Q: What does RPBE//rev-vdW-DF2 give for CCC(C)CCHC(C)O* → CCC(C)CCHCO* + C* on Ru(10-11)?
A: The forward activation barrier from the adsorbed reactant is 0.93 eV.

Task: estimate the HSE06 result for ruthenium on the silicon site in 3C-SiC (F-43m, cubic).
Answer: emission linewidth at room temperature for electron capture by the +1 charge state 0.36 eV

Q: What does r²SCAN+rVV10 give for the reaction Si-N + HF → Si-F + H-N of one molecule with one Si-N bond in amorphous SiBCN with 8% H (modelled as Si28B24N54C8H10) (at one 1.74 Å bond picked as typical, with the attacked Si bonded to 4 N, and the leaving N to 1 B and 2 Si at angles of 116° and 121° to the bond, in the product) (remark: the glass is a bond-switching model; other bonds change too; the attacked bond doesn't fully break)?
A: The distance between the attacked Si and the leaving N is 1.93 Å, the internuclear distance r between the attacked silicon and the fluorine of the attacking molecule is 1.68 Å, the internuclear distance r from the transferred H to the F of the attacking molecule is 3.37 Å and the separation between the departing nitrogen and the hydrogen being transferred is 1.07 Å.

Q: What does r²SCAN with semicore states give for an O atom (bonded to 3 In and 1 Zn at 2.00 to 2.41 Å) in amorphous mixed oxide of indium, gallium and zinc in the atomic proportions 4:1:1 (sample 3, generated by quenching, no defect introduced) (remark: such values missed their lab check; a learned potential made the glass)?
A: The nuclear quadrupole coupling constant C_Q of ¹⁷O is -0.91 MHz.